{"compound": "MgCd4Se5", "space_group": "R3m, No. 160", "system": "-2.4% equibiaxial strain in (0001)", "method": "HSE06", "lowest ω_opt(Γ) (< 0 if imaginary) [cm-1]": 24.68}
{"compound": "Mg4ZnAl", "space_group": "I422", "method": "PET-OMAD-S (machine-learned potential)", "modulus of rigidity (Hill average) [GPa]": 17.78, "modulus of elasticity (Hill average) [GPa]": 47.21, "elastic modulus C11 [GPa]": 61.68, "elastic modulus C12 [GPa]": 41.76, "elastic modulus C13 [GPa]": 29.67, "elastic modulus C33 [GPa]": 85.19}
{"compound": "Ba2MgS2BrCl", "space_group": "I4mm, No. 107", "method": "HSE06", "formation energy per atom [eV/atom]": -2.19}
{"compound": "IrInO4", "space_group": "I4_1md, No. 109", "method": "SevenNet-l3i5 (machine-learned potential)", "elastic modulus C44 [GPa]": 64.14, "ν_VRH": 0.370, "longitudinal wave velocity of the polycrystalline aggregate [km/s]": 5.590, "polycrystalline shear wave velocity [km/s]": 2.540, "Debye temperature derived from elastic moduli [K]": 370.2}
{"compound": "InGaAl2Sb4", "space_group": "Cm, No. 8", "method": "PBEsol", "K_0 [GPa]": 50}
{"compound": "La3Y3Li3Mg2Al", "space_group": "Imm2, No. 44", "method": "PBEsol", "D(E) averaged from about 0.4 eV below to about 0.4 eV above E_F [states/eV per atom]": 1.143, "modulus of rigidity (Hill average) [GPa]": 20.09, "modulus of elasticity (Hill average) [GPa]": 51.06, "ν_VRH": 0.271, "longitudinal wave velocity of the polycrystalline aggregate [km/s]": 3.989, "polycrystalline shear wave velocity [km/s]": 2.237}
{"compound": "Ti3BC3", "space_group": "P4/mmm", "method": "PBEsol", "K_0 [GPa]": 231}
{"compound": "PtMgIn", "space_group": "F-43m, No. 216", "method": "HSE06", "atomic volume [Å^3/atom]": 21.2}
{"compound": "InAl2N3", "space_group": "P-3m1, No. 164", "system": "uniaxial [11-20] strain of +1.6%, laterally clamped", "method": "optB88-vdW", "calculated energy band gap [eV]": 2.15}
{"compound": "CaLaAsTe", "space_group": "R3m, No. 160", "method": "PET-OMAD-S (machine-learned potential)", "lowest ω_opt(Γ) (< 0 if imaginary) [cm-1]": 89.36}
{"compound": "Ba2CaSrNb2O9", "space_group": "P-3m1", "method": "MACE-MPA-0 (machine-learned potential)", "highest Γ-point phonon frequency of the simulation cell [cm-1]": 813.0}
{"compound": "Y2ZnAl3", "space_group": "P3m1, No. 156", "method": "LDA", "remark": "doubtful: it includes the strain energy of another functional's geometry", "formation energy per atom [eV/atom]": -0.51}
{"compound": "LiSr2AgO4", "space_group": "P4/mmm", "method": "r²SCAN", "electron band mass [m_e]": 1.02}
{"compound": "W3Zn2CdIn6", "space_group": "Fmmm, No. 69", "method": "r²SCAN+SOC", "remark": "doubtful: it includes the strain energy of another functional's geometry", "formation energy per atom [eV/atom]": 0.42}
{"compound": "Cr4N", "space_group": "Cmmm, No. 65", "system": "at 5 GPa", "method": "SCAN", "atomic volume [Å^3/atom]": 10.1}
{"compound": "aluminium selenide", "space_group": "I4_1md, No. 109", "method": "r²SCAN", "highest Γ-point phonon frequency of the simulation cell [cm-1]": 460.9}
{"compound": "ZrTiCl6", "space_group": "Fm-3m, No. 225", "method": "PBEsol", "remark": "not the ground state", "Debye temperature derived from elastic moduli [K]": 341.9}
{"compound": "Ba2Zn4Bi3P", "space_group": "C222, No. 21", "system": "-1.5% equibiaxial strain in (001)", "method": "SOGGA", "mean in-plane stress (negative in compression) [GPa]": -1.857}
{"compound": "SrMgTi2N4", "space_group": "P4mm, No. 99", "method": "r²SCAN", "directionally averaged hole effective mass (harmonic mean) [m_e]": 0.452}
{"compound": "BaB2HfO6", "space_group": "R-3", "system": "+2% uniaxial strain along [11-20], other dimensions held", "method": "MACE-MPA-0+D3(BJ) (machine-learned potential)", "strain energy [meV/atom]": 3.598, "stress along the uniaxial loading direction (positive for tension) [GPa]": 4.325}
{"compound": "Hg3NCl3", "space_group": "Pm, No. 6", "method": "PBEsol", "directionally averaged hole effective mass (harmonic mean) [m_e]": 1.190, "modulus of rigidity (Hill average) [GPa]": 5.91, "modulus of elasticity (Hill average) [GPa]": 16.67, "ν_VRH": 0.410, "longitudinal wave velocity of the polycrystalline aggregate [km/s]": 2.344}
{"compound": "Cu3Au2Sn", "space_group": "C2/m", "system": "-2% biaxial strain in the (010) plane", "method": "r²SCAN", "calculated energy band gap [eV]": 0.00}
{"compound": "TaGeAs", "space_group": "I4mm, No. 107", "method": "PET-OMat-S (machine-learned potential)", "modulus of rigidity (Hill average) [GPa]": 99.74, "modulus of elasticity (Hill average) [GPa]": 241.0, "elastic modulus C11 [GPa]": 233.6, "elastic modulus C12 [GPa]": 88.84, "elastic modulus C13 [GPa]": 78.85, "elastic modulus C33 [GPa]": 279.7}
{"compound": "Ag2TiCrS4", "space_group": "P2/m, No. 10", "system": "cell parameters taken from Na2TiCrS4", "method": "PBEsol", "net magnetization [μ_B/atom]": 0.29}